Calculated properties

r2SCAN run on CdZn2Sb3 (space group #14) finished: computed energy band gap = 0.19 eV